First-principles data

HSE06 predicts that LiMgRh$_{2}$ (space group Fm$\bar{3}$m) has a calculated band gap of 0.00 eV.
r2SCANh gives ordered Hg$_{0.5}$Mg$_{0.5}$Se$_{0.75}$Te$_{0.25}$ (space group P$\bar{4}$m2) (-0.8% equibiaxial strain in (100)) a calculated band gap of 1.07 eV.
rev-vdW-DF2 gives Y2HfP3 (space group I4/mmm) a calculated band gap of 0.00 eV.
r2SCAN gives RuW3CN3 (space group P-6m2) a calculated band gap of 0.00 eV.
HSEsol gives MoNb$_{4}$ (space group I4/m) (-0.5% equibiaxial strain in (001)) a calculated band gap of 0.00 eV.
PBEsol gives CuLaPt$_{2}$Zn$_{2}$ (space group Cccm) a calculated band gap of 0.00 eV.
B1WC predicts that Hg3ZnSTe3 (space group R3m) has a calculated band gap of 0.00 eV.
PBEsol+D3 gives GaLi$_{2}$Te$_{4}$Tl (space group I$\bar{4}$) (uniaxial strain ε = -2% along [001]) a calculated band gap of 0.95 eV.
HSE06 predicts that SiSrY (space group P4/nmm) has a calculated band gap of 0.00 eV.
HSE06 predicts that BaHfRuAs2 (space group I-4m2) (on the lattice of BaTaRuAs2) has a calculated band gap of 0.00 eV.
HSE12 predicts that hexagonal GePd$_{2}$ has a calculated band gap of 0.00 eV.
r2SCAN gives 3R-AlCuO$_{2}$ (+1% equibiaxial strain in (10$\bar{1}$0)) a calculated band gap of 2.11 eV.
HISS+SOC gives chalcopyrite-type GeP$_{2}$Zn (+2.25% shear, axes [100] and [001]) a calculated band gap of 2.07 eV. In experiments on unstrained GeP2Zn (chalcopyrite, I-42d), the band gap is 2.2 eV (298 K).
rVV10 predicts that BiS$_{2}$Sc$_{3}$Te$_{4}$ (space group R3m) has a calculated band gap of 0.63 eV.
MS2 predicts that CuGaIrPd (space group F$\bar{4}$3m) (under 5 GPa) has a calculated band gap of 0.00 eV.
PBEsol gives BiOSbSr$_{4}$ (space group I4mm) (with the lattice vectors of Ba$_{4}$SbBiO) a calculated band gap of 0.69 eV.